DFT results

[rev-vdW-DF2] Co2Ge (P4/nmm): density of states N(E) averaged over approximately EF ± 0.2 eV = 1.248 states/eV per atom, spin polarization near the Fermi level = -68.64 %, largest on-site spin moment = 1.008 Bohr magnetons
[HISS] BaYCo4P4 (P4/mmm), (101) surface, 3.5 Å film: density of states N(E) averaged over approximately EF ± 0.2 eV = 0.145 states/eV per atom, spin polarization near the Fermi level = 99.23 %, largest on-site spin moment = 1.496 Bohr magnetons
[MS-B86bl] V2Pd3 (Cmcm), (100) surface, 13.5 Å film: density of states N(E) averaged over approximately EF ± 0.2 eV = 0.864 states/eV per atom, spin polarization near the Fermi level = 25.68 %, largest on-site spin moment = 1.670 Bohr magnetons
[PBEsol] MgAu2AgAl2 (P-3m1), (10-10) surface, 15.5 Å film: density of states N(E) averaged over approximately EF ± 0.2 eV = 0.338 states/eV per atom
[HSE06] Hf6Fe5Ni (Immm), (001) surface, 19.8 Å film: density of states N(E) averaged over approximately EF ± 0.2 eV = 0.482 states/eV per atom
[PBEsol] Y2Cr2CSi2 (C2/m), (100) surface, 12.8 Å film: density of states N(E) averaged over approximately EF ± 0.2 eV = 0.650 states/eV per atom, spin polarization near the Fermi level = 4.44 %, largest on-site spin moment = 2.251 Bohr magnetons
[HSE06] LaScIn (P4/nmm), (100) surface, 9.4 Å film (remark: doubtful: the cells may differ in a second way, such as a distortion that only some of them made, so their differences needn't come from the stated change): density of states N(E) averaged over approximately EF ± 0.2 eV = 0.972 states/eV per atom
[LDA] HfVAu4 (P4/mmm), (110) surface, 9.8 Å film: density of states N(E) averaged over approximately EF ± 0.2 eV = 0.763 states/eV per atom, spin polarization near the Fermi level = 32.69 %, largest on-site spin moment = 1.675 Bohr magnetons
[r2SCAN] NbCo3 (Pmmn), (001) surface, 9.0 Å film: density of states N(E) averaged over approximately EF ± 0.2 eV = 0.968 states/eV per atom, spin polarization near the Fermi level = -53.71 %, largest on-site spin moment = 1.704 Bohr magnetons
[LDA] Hf5Zn (P4/mmm), (110) surface, 6.7 Å film: density of states N(E) averaged over approximately EF ± 0.2 eV = 1.383 states/eV per atom
[optB88-vdW] Ta4WRu (P4/mmm), (110) surface, 6.8 Å film: density of states N(E) averaged over approximately EF ± 0.2 eV = 1.150 states/eV per atom
[r2SCAN] Au3SbBi2, film, in (100) orientation,, about 14 Å thick ({11-20} on the underlying hexagonal axes), with As for the outermost Bi: density of states N(E) averaged over approximately EF ± 0.2 eV = 0.397 states/eV per atom
[r2SCAN+SOC] Sc3TiIr4 (P4/mmm), (110) surface, 10.9 Å film: density of states N(E) averaged over approximately EF ± 0.2 eV = 0.633 states/eV per atom
[HSE06] WSi (P4/nmm), (001) surface, 11.2 Å film: density of states N(E) averaged over approximately EF ± 0.2 eV = 0.707 states/eV per atom
[HSE06] Sr3In4Al2 (C2/m), (010) surface, 4.9 Å film: density of states N(E) averaged over approximately EF ± 0.2 eV = 0.432 states/eV per atom
[HSE06+D3(BJ)] NbS2 (R3m), 2D slab, 1 layer: density of states N(E) averaged over approximately EF ± 0.2 eV = 0.520 states/eV per atom
[r2SCAN] Mg4La2NiAu (Amm2): density of states N(E) averaged over approximately EF ± 0.2 eV = 0.516 states/eV per atom
[r2SCAN] VCr8 (I4/mmm), (110) surface, 12.0 Å film: density of states N(E) averaged over approximately EF ± 0.2 eV = 0.708 states/eV per atom
[r2SCAN] RhCo3Pt2 (P-3m1): density of states N(E) averaged over approximately EF ± 0.2 eV = 1.028 states/eV per atom, spin polarization near the Fermi level = -66.74 %, largest on-site spin moment = 2.108 Bohr magnetons
[HSE06] Rh4Pt5Zn (P4/mmm): density of states N(E) averaged over approximately EF ± 0.2 eV = 0.892 states/eV per atom
[r2SCAN] Ba3Au2Ge4 (C2/m): density of states N(E) averaged over approximately EF ± 0.2 eV = 0.532 states/eV per atom
[PBEsol] Y4PdNi (C2/c), (001) surface, 10.2 Å film: density of states N(E) averaged over approximately EF ± 0.2 eV = 1.183 states/eV per atom
[r2SCAN] Sc2Ti2Ge2N (I4/mmm), (100) surface, 8.0 Å film: density of states N(E) averaged over approximately EF ± 0.2 eV = 0.891 states/eV per atom
[PBEsol] CaCuAl (I4/mmm), (100) surface, 6.5 Å film (remark: doubtful): density of states N(E) averaged over approximately EF ± 0.2 eV = 0.407 states/eV per atom